DFT results

PBEsol on HSE06 geometries run on gallium monophosphide (GaP), arsenic substituting for gallium (AsGa), charge -1, spin 1/2, about C3v symmetry, nucleus: P with 4 Ga at 2.36 Å, 5.91 Å from the atom with the most spin, mean of 6 alike (remark: a mean over unlike nuclei or directions; the isotropic part lacks core polarization; in a test radical the isotropic part was over 25% off the all-electron value) finished: isotropic hfcc a(³¹P) = 21.9 MHz, ³¹P anisotropic hyperfine coupling constant b (A∥ = a + 2b) = 1.25 MHz